DFT results

C15 ZrMo2 (Fd-3m) was studied in r2SCAN, where its density of states N(E) averaged over approximately EF ± 0.4 eV equals 0.577 states/eV per atom.
Within LDA, a neutral Ni vacancy (site 2 of 2) in CoNiSi4 (Imma) (24-atom cell) is found to have a density of states N(E) averaged over approximately EF ± 0.4 eV of 0.263 states/eV per atom.